Computed values

compound, symmetry, system, functional, In-P bond length (most elongated bond) under a biaxial strain of 10% [angstrom], In-P bond length (most elongated bond) under a biaxial strain of 12% [angstrom], In-P bond length (most elongated bond) under a biaxial strain of 14% [angstrom], In-P bond length (most elongated bond) under a biaxial strain of 16% [angstrom], In-P bond length (most elongated bond) under a biaxial strain of 18% [angstrom], In-P bond length (most elongated bond) under a biaxial strain of 20% [angstrom]
InP, F4̄3m, "in biaxial tension in (111), equal strains in the plane, free along its normal", r2SCAN, 2.740, 2.781, 2.823, 2.866, 2.910, 2.954